DFT results

[r²SCAN] D023-ZrGa3 [I4/mmm], dilute Si solute (remark: it replaces Ga): solution energy E_sol at solute saturation = 0.48 eV, change in volume on solute incorporation = -2.0 Å³ per solute atom
[r²SCAN] Ti2In5 [P4/mbm, tetragonal], dilute Mn impurity (remark: it replaces Ti): solution energy E_sol at solute saturation = 0.11 eV, change in volume on solute incorporation = 0.3 Å³ per solute atom, μ_solute = 4.0 μ_B
[r²SCAN] L12 ScAl3, dilute Ba impurity (remark: it replaces Sc): solution energy E_sol at solute saturation = 3.03 eV, change in volume on solute incorporation = 23.8 Å³ per solute atom
[r²SCAN] B20 FeGe [P213], dilute P solute (remark: it replaces Ge): solution energy E_sol at solute saturation = 0.37 eV, change in volume on solute incorporation = -3.8 Å³ per solute atom
[r²SCAN] β-ZrSi [Cmcm, orthorhombic], dilute As impurity (remark: it replaces Si): solution energy E_sol at solute saturation = 1.04 eV, change in volume on solute incorporation = 1.6 Å³ per solute atom
[r²SCAN] BaMo6S8 [R-3], dilute Rh solute (remark: it replaces Mo): solution energy E_sol at solute saturation = 0.05 eV, change in volume on solute incorporation = -2.6 Å³ per solute atom
[r²SCAN] 211 MAX phase Cr2AlC, dilute Pd impurity (remark: it replaces Al): solution energy E_sol at solute saturation = 1.20 eV, change in volume on solute incorporation = 1.8 Å³ per solute atom
[r²SCAN] L10 NiPt [P4/mmm, tetragonal], dilute Ge impurity (remark: it replaces Ni): solution energy E_sol at solute saturation = 0.25 eV, change in volume on solute incorporation = 4.0 Å³ per solute atom
[r²SCAN] Y2RhSi2 [C2/m, monoclinic], dilute Zr impurity (remark: it replaces Y): solution energy E_sol at solute saturation = 0.31 eV, change in volume on solute incorporation = -7.3 Å³ per solute atom, μ_solute = 0.1 μ_B
[r²SCAN] hexagonal YSi2, dilute P impurity (remark: it replaces Si): solution energy E_sol at solute saturation = 1.46 eV, change in volume on solute incorporation = 4.4 Å³ per solute atom, vacancy–solute binding energy at the most strongly binding neighbor site = 0.17 eV
[r²SCAN] orthorhombic Ni2Si, dilute Fe impurity (remark: it replaces Ni): solution energy E_sol at solute saturation = 0.22 eV, change in volume on solute incorporation = 1.1 Å³ per solute atom, μ_solute = 2.0 μ_B
[r²SCAN] rock-salt ScSe [Fm-3m], dilute Cu solute (remark: it replaces Se): solution energy E_sol at solute saturation = 0.01 eV, change in volume on solute incorporation = 0.0 Å³ per solute atom
[r²SCAN] SrAu2Si2 [I4/mmm], dilute Ca solute (remark: it replaces Sr): solution energy E_sol at solute saturation = 0.09 eV, change in volume on solute incorporation = -4.4 Å³ per solute atom
[r²SCAN] Y5Si4 [Pnma, orthorhombic], dilute P impurity (remark: it replaces Si): solution energy E_sol at solute saturation = 0.67 eV, change in volume on solute incorporation = -2.6 Å³ per solute atom
[r²SCAN] Ti3P-type Nb3Si, dilute Sr impurity (remark: it replaces Nb): solution energy E_sol at solute saturation = 4.00 eV, change in volume on solute incorporation = 12.8 Å³ per solute atom
[r²SCAN] Zr5Pb3S [P6_3/mcm, hexagonal], dilute Cu impurity (remark: it replaces S): solution energy E_sol at solute saturation = -0.39 eV, change in volume on solute incorporation = -0.5 Å³ per solute atom
[r²SCAN] MoN [P6_3/mmc, hexagonal], dilute Sn impurity (remark: it replaces Mo): solution energy E_sol at solute saturation = 3.80 eV, change in volume on solute incorporation = 7.8 Å³ per solute atom
[r²SCAN] θ-CuAl2 [I4/mcm, tetragonal], dilute In impurity (remark: it replaces Al): solution energy E_sol at solute saturation = 0.66 eV, change in volume on solute incorporation = 7.8 Å³ per solute atom
[r²SCAN] Nb6Zn7 [R-3m, rhombohedral], dilute Mn impurity (remark: it replaces Zn): solution energy E_sol at solute saturation = 0.14 eV, change in volume on solute incorporation = 1.3 Å³ per solute atom, μ_solute = 3.6 μ_B
[r²SCAN] YPd2Ge2 [I4/mmm, tetragonal], dilute Ta impurity (remark: it replaces Pd): solution energy E_sol at solute saturation = 0.98 eV, change in volume on solute incorporation = 5.2 Å³ per solute atom
[r²SCAN] V5Ge3 [I4/mcm], dilute Ga solute (remark: it replaces Ge): solution energy E_sol at solute saturation = -0.14 eV, change in volume on solute incorporation = 0.5 Å³ per solute atom
[r²SCAN] hexagonal MoP, dilute B substitutional on P: solution energy E_sol at solute saturation = 0.87 eV, change in volume on solute incorporation = -6.2 Å³ per solute atom
[r²SCAN] MnFe6Ga6 [Immm, orthorhombic], dilute Sn impurity (remark: it replaces Ga): solution energy E_sol at solute saturation = 0.47 eV, change in volume on solute incorporation = 6.7 Å³ per solute atom
[r²SCAN] NbS [P-6m2, hexagonal], dilute Cu impurity (remark: it replaces S): solution energy E_sol at solute saturation = -0.42 eV, change in volume on solute incorporation = -0.2 Å³ per solute atom